Calculated properties

According to GGA-PBEsol, the point defect V_Hf (q = 0) (6-fold site) in rhombohedral HfGe2N4 (space group R3m) (supercell size: 28 atoms) has a net spin magnetisation per cell of 4 μ_B and a maximum local spin moment of 0.222 μ_B. According to r²SCAN, a (110)-oriented slab of SnPbTe2 (thickness ≈ 10 Å, indexed as {100} in the underlying cubic cell, Cd substituted for the outermost Sn) has a density of states within about 0.2 eV of the Fermi energy of 0.109 states/eV per atom. At the GGA-PBEsol level, monoclinic Ti2ZrHfSi8 (space group Cm) shows a mean interatomic distance between hafnium and its 10 nearest neighbouring atoms of 2.767 angstrom and a mean interatomic distance between zirconium and its 10 nearest neighbouring atoms of 2.769 angstrom. According to HSE06@PBE, the zinc-blende SiGe (110) surface (space group F-43m) (H-capped slab of thickness 7.9 Å) has a computed direct band gap of 1.852 eV.